Calculated properties

LAK on r2SCAN geometries predicts that an H atom (neighbours Ga at 1.58 Å (which has 3 O); nearest O at 2.71 and 2.82 Å) at an O vacancy holding two H (charge +1; as one H on metal and a hydroxyl; the missing O was bonded to 2 In and 1 Ga; nearest metals Ga at 1.9 Å, In at 2.4 Å, In at 2.5 Å, Zn at 3.2 Å and Zn at 3.7 Å) in a-In–Ga–Zn–O with cation ratio In:Ga:Zn = 5:1:6 (remark: a learned potential made the glass; this form is never the stable one in HSE06) has a s-channel spin population in the atom's projector augmented-wave sphere of 0.009 electrons.